Computed values

With DFT (r2SCAN), we obtain for the (112) face of tetragonal HfAl2Ge (hafnium aluminum germanide) (space group I4/mmm) a WF of 4.31 eV. Calculations on a dilute Cd dopant in monoclinic Ru5Rh intermetallic (space group Cm) with DFT (r2SCAN) yield a cadmium heat of solution of 1.31 eV, a solution enthalpy ΔH_sol of Cd at the solid solubility limit of 1.59 eV and a lattice volume change per dissolved cadmium atom of 5.1 Å^3. With hybrid DFT (HSE06), we obtain for CuCd2GaSe4 (space group I-42m) a total magnetic moment per atom of 0.00 μB/atom. Calculations on orthorhombic CrMnB2 (chromium manganese boride) (space group Amm2) with DFT (r2SCAN) yield a density of 6.37 g/cm³, an energy relative to competing phases of 11 meV per atom, an atomization energy per atom of 5.21 eV atom⁻¹ and a density of states at the Fermi energy of 0.30 per eV per atom. With DFT (r2SCAN), we obtain for orthorhombic CuIn12V3O28 (copper indium vanadium oxide) (space group Imm2) a density of 6.51 g/cm³, an energy relative to competing phases of 102 meV per atom and an atomization energy per atom of 4.68 eV atom⁻¹. Calculations on Mg16Cd7SnTe8Se16 (space group Pm) with HSEsol yield a formation enthalpy of -1.05 eV atom⁻¹. Calculations on the (010) surface of Ag2BeSiS4 (space group Pc) with RPBE yield an energy of carbon adsorption with the revised Perdew–Burke–Ernzerhof (RPBE) functional of 4.04 eV. With DFT (r2SCAN), we obtain for the (021) face of orthorhombic HfPt3 intermetallic (space group Pmmn) a surface energy γ of 2.06 J m⁻². Calculations on PbAl2O4 (space group Ama2) with DFT (r2SCAN) yield a total magnetic moment per atom of 0.00 μB/atom. With a search for surface states (r2SCAN), we obtain for ZnBeO2 (space group I-42d) (remark: may differ on a face or cut of like energy) a theoretical in-gap extent of unoccupied surface states below the bulk CBM of 0.00 eV, a theoretical energy by which filled surface states extend into the bandgap of 0.10 eV and a theoretical total in-gap energy width of surface states of 0.10 eV. Calculations on trigonal Zn3MnS4 (zinc manganese sulfide) (space group P3m1) with r2SCAN+rVV10 yield an incompressibility of 76 GPa. With DFT (r2SCAN), we obtain for a (011)-oriented CrVO4-type indium orthovanadate surface an IP of 7.91 eV. Calculations on Zr3N4 (space group Pnma) with HSE06 with spin-orbit coupling yield a HSE06 direct–fundamental gap difference including SOC of 0.00 eV and a SOC-induced band gap narrowing (HSE06) of 0.00 eV. With DFT (r2SCAN), we obtain for Sr2VO4Cl (space group Pbcm) a density of 3.83 g/cm³, an energy relative to competing phases of -19 meV per atom and an atomization energy per atom of 5.74 eV atom⁻¹. With DFT (r2SCAN), we obtain for hexagonal LaZnTl intermetallic (space group P63/mmc) a shear modulus of 41 GPa and a tensile modulus of 99 GPa. Calculations on monoclinic HfV3O9 (hafnium vanadium oxide) (space group Cc) with r2SCAN+U (remark: the magnetic order is undecided) yield a maximum on-site magnetic moment of 0.58 Bohr magnetons, a saturation magnetization of 0.05 T and an energy change from FM to the most stable non-FM ordering of 0.0 meV per magnetic atom.